{"compound": "Sc4C2P", "space_group": "Cmcm", "method": "DFT-r2SCAN", "nearest neighbours (Sc–C) [Å]": 2.24, "nearest neighbours (Sc–P) [Å]": 2.60}
{"compound": "Sr2Au7Sn", "space_group": "P-4m2", "method": "DFT-r2SCAN", "absorption of a small sphere in water (400 to 700 nm) [μm²/μm³]": 30, "absorption of a small sphere in water (700 to 1350 nm) [μm²/μm³]": 4.9}
{"compound": "WVP2", "space_group": "P-3m1", "method": "DFT-r2SCAN", "electrons per atom (filled shells, V 3d)": 4.2, "band centre from the Fermi level (filled shells, V 3d) [eV]": -2.42, "electrons per atom (filled shells, W 5d)": 5.2, "band centre from the Fermi level (filled shells, W 5d) [eV]": -3.61, "electrons per atom (filled shells, P 3p)": 3.5, "band centre from the Fermi level (filled shells, P 3p) [eV]": -4.86}
{"compound": "RhNi2Mo", "space_group": "Pmm2", "method": "DFT-r2SCAN", "mean Bader charge (Mo) [e]": 0.89, "mean Bader charge (Ni) [e]": -0.18, "mean Bader charge (Rh) [e]": -0.53}